At the r²SCAN level, a near-interface V_O(H)_2 defect in the SiO₂/4H-SiC(112̄0) stack (z = 0.6 Å into amorphous SiO₂, with z = 0 at interface 1) (remark: one site in one model; the passivant doesn't stay bonded at the defect; not checked against measurements) shows a passivation reaction energy referenced to H₂ molecules, with the Fermi level at midgap of 4H-SiC (negative = exothermic) of -1.33 eV. According to r²SCAN, rhodium diffusion by exchange with a vacancy in RuTi in #221 (on the Ru sublattice, in a pair with one Ru vacancy) has a Bader charge on Rh at the saddle point of -1.58 e, a Rh magnetic moment at the saddle point of 0 Bohr magnetons, a relaxation volume ΔV_rel at the transition state of 1.8 Å³, a shortest Rh-Ti interatomic distance at the saddle point of 2.64 angstrom and a shortest Rh-Ru interatomic distance at the saddle point of 3.03 angstrom. At the RPBE on r²SCAN geometries level, osmium diffusion by exchange with a vacancy in tantalum nitride (TaN) in #189 (on the Ta sublattice, in a pair with one Ta vacancy) (remark: the same calculation in r2SCAN missed its lab check; may not be converged with the cell's size) shows a diffusion activation energy at constant vacancy concentration of 3.04 eV. According to HSE, magnesium-site gallium paired with magnesium-site lithium in rock salt magnesium oxide (charge +1, spin 1/2, about Cs symmetry, nucleus: Li with 6 O at 1.96 to 2.31 Å, part of the defect, 2.31 Å from the atom with the most spin) (remark: HSE06, which gave the structure, may spread the hole too far) has a ⁷Li principal hyperfine coupling constant of smallest magnitude of -1.69 MHz, an A(⁷Li) principal value (middle in magnitude) of -7.45 MHz and an A(⁷Li) principal value (largest in magnitude) of -7.47 MHz. According to r²SCAN, a vacancy of O next to a vacancy of O in monoclinic HfO2 in P21/c (on the O site with 4 Hf neighbours at a mean 2.20 Å and the O site with 3 Hf neighbours at a mean 2.08 Å, net spin 0 μB at charge +2 and 1 μB at charge +1, in a metastable form at charge +2) (remark: the pair isn't bound at some charges; the host also self-traps holes; such energies were too low in their lab check) has an E_em for hole capture at q = +1 (vertical, if radiative) of 2.03 eV and an E_abs for hole photoemission to the valence band from q = +2 (vertical) of 3.60 eV. At the DD-r²SCAN level, aluminum-site antimony in rhombohedral lanthanum aluminate (total magnetic moment 1 μB for q = +1 and 0 μB for q = 0) (remark: one charge is never the lowest (negative U)) shows a ΔQ (+1/0) of 4.75 amu^½ Å and a largest atomic displacement between the +1 and 0 charge states of 0.47 angstrom. According to r²SCAN, a Ga atom (bonded to 4 O; 3.48 Å from the defect) at an O vacancy holding one H (charge -1; as H on metal; the missing O was bonded to 3 Ga; nearest metals Ga at 1.6 Å, Ga at 1.7 Å, Ga at 2.2 Å, Ga at 3.2 Å and Ga at 3.3 Å) in amorphous Ga-Zn-O with Ga:Zn = 5:1 (remark: such values missed their lab check; a learned potential made the glass; metals trap two of the electrons) has a C_Q (e²qQ/h) of ⁷¹Ga of 18.5 MHz and a quadrupolar asymmetry of 0.44. At the PBEsol ΔSCF on r²SCAN geometries level, silicon-site germanium paired with a missing carbon atom in 4H-silicon carbide in #186 (4H polytype, charge 0, on the C site with 4 Si at 1.89 Å and the Si site with 4 C at 1.89 to 1.90 Å, atom: C with 3 Si at 1.87 to 1.90 Å and 1 Ge at 2.10 Å, 2.1 Å from the defect) (remark: such values missed their lab check) shows a carbon 1s core-electron binding energy minus its value at the same site in the defect-free lattice of 0.15 eV and a C 1s binding energy minus its site-averaged value in the defect-free lattice of 0.12 eV. At the r²SCAN on r²SCAN+rVV10 geometries level, a surface Ti atom (bonded to 5 N, and to F of the adsorbate; 0.1 Å below the adsorbate-free surface's top heavy atom; one of 4 alike) beside intact adsorbed TaF5 on bare TiN(100) (coverage 0.86 per nm²) shows a ground-state Bader charge of Ti of 1.85 e and a q_Bader(Ti) with the core hole (hole charge included) of 1.47 e. According to PW6B95-D3(BJ)//ωB97X-D3(BJ), the reactant complex of the gas-phase ligand exchange MoCp2Cl2 + AlH3 → MoHCpCl2 + AlH2Cp (singlet) (remark: not checked against measurements) has a 298 K enthalpy referenced to the isolated reactants of -115.2 kJ mol⁻¹. According to r²SCAN+rVV10, a free-standing (011) film of 8 cation layers cut from monoclinic (P21/c) Hf0.5Zr0.5O2 (Hf and Zr in alternate planes, with 3 HCl taken up on each face per 38 Å² cell) (remark: the same calculation in HSE06 missed its lab check; some molecules are loosely bound and turn easily; sensitive to the arrangement of H; the k-mesh can miss a band edge) has an ionisation potential from the bulk valence band maximum at the higher-vacuum-level face of 8.77 eV and an ionization energy (IE) from the bulk VBM to the lower of the two faces' vacuum levels of 7.99 eV. According to HSE06 on r²SCAN geometries, an In atom (bonded to 6 O; 3.17 Å from the defect) at interstitial H (charge +1; as a hydroxyl; nearest metals Zn at 2.5 Å, Zn at 2.5 Å, In at 2.7 Å, In at 3.0 Å and In at 3.0 Å) in amorphous In-Zn oxide (In:Zn = 1:1) (remark: such values missed their lab check, which had only other elements; a learned potential made the glass) has a ¹¹⁵In NMR quadrupolar coupling parameter C_Q of -236 MHz. According to PBEsol on HSE06 geometries, indium-site gallium paired with an oxygen interstitial in bixbyite indium oxide in #206 (charge +1, spin 1/2, on the In site with 6 O at a mean 2.19 Å, about C1 symmetry, nucleus: O with 3 In at 2.11 to 2.26 Å and 1 Ga at 2.21 Å, 2.61 Å from the atom with the most spin) has an isotropic hyperfine parameter a for ¹⁷O of -2.01 MHz, a ¹⁷O dipolar hyperfine coupling T (A∥ = a_iso + 2T) of -6.35 MHz, a ¹⁷O quadrupolar coupling constant C_Q of -1.86 MHz and a Voronoi atomic spin population ρ of 0.038 electrons. According to LDA, cation-codoped polar orthorhombic HfO₂ containing Y (6.25% of cation sites) and W (3.12% of cation sites) (fully relaxed, one Hf₂₉Y₂WO₆₄ SQS, uniform switching through the tetragonal P4_2/nmc structure) (remark: not checked against measurements) has a ferroelectric switching barrier of 60.3 meV per formula unit, a ΔE between final and initial polarization states, E_final − E_initial, with dopants kept on their original sites of -5.9 meV per formula unit and a ½ΔP on switching, c-axis component of 55.9 μC/cm². According to LAK on r²SCAN geometries, an O atom (bonded to 2 In and 1 Ga; 3.50 Å from the defect) at interstitial H (charge +1; as a hydroxyl; nearest metals Ga at 2.5 Å, Ga at 2.5 Å, Zn at 2.9 Å, In at 3.0 Å and In at 4.0 Å) in amorphous In-Ga-Zn oxide (In:Ga:Zn = 1:2:1) (remark: such values missed their lab check; a learned potential made the glass; includes a lasting rearrangement of the glass) has a ¹⁷O quadrupolar coupling constant C_Q of 5.26 MHz. At the r²SCAN+rVV10//rev-vdW-DF2 level, the reaction Cu(hfac)2(g) + Al(CH3CH(CH2)CH3)3(g) → CuAl(s) + 2 Hhfac(g) + 1/2 CH3CH(CH3)CH3(g) + 5/2 CH3C(CH2)CH3(g) (Hhfac: hexafluoroacetylacetone (enol), hfac: hexafluoroacetylacetonate) (remark: this method missed its lab check, putting depositions too far uphill) shows a reaction energy without zero-point or thermal corrections of 0.30 eV, a Gibbs reaction energy at 200 °C, all gases at 1 bar each of -2.25 eV, a Gibbs reaction energy at 300 °C, all gases at 1 bar each of -2.74 eV and a Gibbs reaction energy at 400 °C, all gases at 1 bar each of -3.23 eV.